DFT results

We ran r²SCAN on Rh₂Nb₃Ta₃ [Pmm2] and found that its bulk modulus K is 226 GPa.
When NiCo₂Ti [P4/mmm] is calculated with r²SCAN, the bulk modulus K is 192 GPa.